Crystal, Symmetry, Case, Method, Formation energy E_f [eV]
Ga3PdPt4Sr2, P-4m2, "V_Pt^{×} defect (site 1 of 3), 30-atom cell, μi = μi(pure element)", PET-OMat-S (machine-learned potential), 1.61
ReW2NbSe8, Imm2, "Re_W^{×} defect, 24-atom cell, μi = μi(pure element)", rVV10, 1.31